{"formula": "carbon diffusion along the Σ5 (210)[001] symmetric tilt grain boundary in fcc rhodium", "xc": "DFT (PBEsol)", "remark": "the same calculation in r2SCAN missed its lab check", "activation energy for migration of interstitial C along [001] [eV]": 1.32, "activation energy for migration of interstitial C along [1-20] [eV]": 1.60}